formula	space group	method	result
trigonal FeThBr	P-3m1, #164	r²SCAN+rVV10	average volume per atom 26.3 Å³ per atom
Sc2HfTe4	C2/m	r²SCAN+rVV10	ε_2^inter(0.5 eV) 33; ε_2^inter(0.75 eV) 25; ε_2^inter(1 eV) 17; ε_2^inter(1.25 eV) 10; ε_2^inter(1.5 eV) 6.8; ε_2^inter(2 eV) 6.6
hexagonal LuHS	P-6m2, #187	r²SCAN with spin–orbit coupling	valence-band spin splitting Δ_v 0.00 meV; spin-splitting energy ΔE (CB) 0.00 meV
monoclinic Na3NpZr2S6	C2/m, #12	r2SCAN	magnetization M 0.00 Bohr magnetons per atom